Simulation summary

AgHgVO4 in C2 | r2SCAN+rVV10 | ρ: 7.25 g/cc | decomposition energy (negative if stable): 23 meV atom⁻¹ | atomization energy per atom: 4.34 eV per atom
monoclinic LaAs2 (lanthanum diarsenide) in Cc | r2SCAN+rVV10 | ρ: 6.35 g/cc | decomposition energy (negative if stable): -29 meV atom⁻¹ | atomization energy per atom: 4.70 eV per atom; vs measured: LaAs2 (high-temperature LaAs2 type (above 750 C), C2/c): density = 6.389 g/cm³ (B2/b setting, gamma = 135.16 deg, X-ray diffraction)
trigonal Sr2P (strontium phosphide) in P-3m1 | DFT (r2SCAN) | ρ: 2.64 g/cc | decomposition energy (negative if stable): 50 meV atom⁻¹ | atomization energy per atom: 3.34 eV per atom | electronic density of states at the Fermi level N(EF): 0.42 per eV per atom
orthorhombic TaO2I in Cmcm, non-spin-polarized | r2SCAN+rVV10 | ρ: 6.79 g/cc | atomization energy per atom: 6.19 eV per atom
monoclinic Cs2VO3F in Cm | r2SCAN+rVV10 | ρ: 4.34 g/cc | decomposition energy (negative if stable): 69 meV atom⁻¹ | atomization energy per atom: 4.90 eV per atom
rhombohedral SiO2 (silica) in R-3 | DFT (r2SCAN) | ρ: 1.86 g/cc | atomization energy per atom: 6.46 eV per atom; vs measured: SiO2 (hexagonal quartz-like): density = 2.65 g/cm³; SiO2 (phase not stated): cohesive energy = 6.43 eV per atom (heats of formation)
Na3LuF6 in P-1 | DFT (r2SCAN) | ρ: 4.75 g/cc | decomposition energy (negative if stable): 26 meV atom⁻¹ | atomization energy per atom: 4.81 eV per atom
BaCa7Br8F8 in P4mm | vdW-DF3-opt2 | ρ: 4.12 g/cc | decomposition energy (negative if stable): 22 meV atom⁻¹
cubic AgBC4N4 (silver tetracyanoborate) in P-43m | DFT (r2SCAN) | ρ: 1.95 g/cc | decomposition energy (negative if stable): 585 meV atom⁻¹ | atomization energy per atom: 5.56 eV per atom; vs measured: density = 1.964 g/cm³ (cubic, X-ray density)
orthorhombic strontium zirconate in Pnma | DFT (r2SCAN) | ρ: 5.42 g/cc | decomposition energy (negative if stable): -38 meV atom⁻¹ | atomization energy per atom: 6.79 eV per atom; vs measured: density = 5.48 g/cm³
monoclinic TlPaOCl4 in C2/m | r2SCAN+rVV10 | ρ: 5.34 g/cc | decomposition energy (negative if stable): -28 meV atom⁻¹ | atomization energy per atom: 4.73 eV per atom
Zr2TiTc2 in I4/mmm | DFT-LDA | ρ: 8.59 g/cc | electronic density of states at the Fermi level N(EF): 0.98 per eV per atom